Calculated properties

We ran hybrid DFT (HSE06) on the O<sub>As</sub>-H<sub>i</sub> associate in zincblende GaAs (charge +1, spin 1/2, about Cs symmetry, nucleus: As with 4 Ga at 2.45 to 2.46 Å, 2.45 Å from the atom with the most spin) (remark: this charge is never the stable one) and found that its ⁷⁵As nuclear quadrupole coupling constant is 11.8 MHz, its electric field gradient asymmetry parameter is 0.35, its atomic spin population (Voronoi partitioning) is 0.045 electrons, its site-projected net spin of s character (PAW sphere) is 0.002 electrons, its p-orbital spin population in the atom's PAW sphere is 0.018 electrons and its d contribution to the site's PAW-sphere spin magnetisation is 0.002 electrons.